PBEsol predicts that a neutral Sc interstitial in Sc2Te3 (C2/m) (30-atom cell, Te-rich) has a formation enthalpy of 1.3 eV.
MS0 gives neutral N in an interstitial position in Sc6ZrS8 (Fm-3m, #225) (vs. pure elements, 30 atoms/cell) (remark: doubtful: it includes the strain energy of another functional's geometry) a formation enthalpy of 1.4 eV.
PBEsol predicts that a neutral Fe monovacancy in Sc4FeRh3 (I4/mmm, #139) (vs. pure elements, 32 atoms/cell) has a formation enthalpy of 0.5 eV.
HSE06 predicts that a neutral Te vacancy (site 7 of 8) in Ge2BiSb3Te8 (Cm) (42-atom cell, from the pure elements) (remark: doubtful: it includes the strain energy of another functional's geometry) has a formation enthalpy of 1.4 eV.
PET-OMat-S (machine-learned potential) predicts that a neutral Sb monovacancy in Ag2MnSbSe4 (Pmn2_1, #31) (vs. pure elements, 32 atoms/cell) has a formation enthalpy of 1.5 eV.
r²SCAN+SOC predicts that a neutral Te monovacancy (site 1 of 2) in In5Te6 (C2/m, #12) (33-atom simulation cell, In-rich chemical potentials) (remark: doubtful: it includes the strain energy of another functional's geometry) has a formation enthalpy of 1.0 eV.
LDA gives a neutral native Te interstitial in Cd4Hg2Se3Te3 (P3m1, #156) (vs. pure elements, 36 atoms/cell) (remark: doubtful: it includes the strain energy of another functional's geometry) a formation enthalpy of 1.5 eV.
r2SCAN predicts that a neutral Ru vacancy in LaBiRu2O6 (Imm2) (30-atom cell, from the pure elements) has a formation enthalpy of -1.1 eV.
MACE-MPA-0 (machine-learned potential) predicts that a neutral As monovacancy (site 3 of 6) in In5AlAs6 (Pm, #6) (vs. pure elements, 24 atoms/cell) has a formation enthalpy of 1.9 eV.
HSE06 predicts that a neutral As monovacancy (site 1 of 3) in In4PAs3 (Pmn2_1, #31) (vs. pure elements, 32 atoms/cell) (remark: doubtful: it includes the strain energy of another functional's geometry) has a formation enthalpy of 3.0 eV.
AM05 predicts that neutral H in an interstitial position in InAl6P4As3 (R3m, #160) (vs. pure elements, 42 atoms/cell) (remark: doubtful: it includes the strain energy of another functional's geometry) has a formation enthalpy of 1.6 eV.
r²SCAN+rVV10 gives a neutral Na monovacancy (site 1 of 2) in Na3GaF6 (R-3, #148) (vs. pure elements, 30 atoms/cell) a formation enthalpy of 7.2 eV.
HSE06 predicts that neutral N in an interstitial position in ZrPtNi4 (F-43m, #216) (vs. pure elements, 24 atoms/cell) (remark: doubtful: it includes the strain energy of another functional's geometry) has a formation enthalpy of 1.4 eV.
r2SCAN predicts that a neutral Pt monovacancy (site 2 of 2) in Ti2MnPt2CuAl2 (P-4m2, #115) (vs. pure elements, 32 atoms/cell) has a formation enthalpy of 3.0 eV.
LDA gives a neutral Na monovacancy in NaMnCl3 (R-3, #148) (vs. pure elements, 30 atoms/cell) (remark: doubtful: it includes the strain energy of another functional's geometry) a formation enthalpy of 3.1 eV.
rVV10 predicts that a neutral U vacancy in U2Ir2Sn (P4/mbm) (30-atom cell, from the pure elements) (remark: doubtful: it includes the strain energy of another functional's geometry) has a formation enthalpy of 2.7 eV.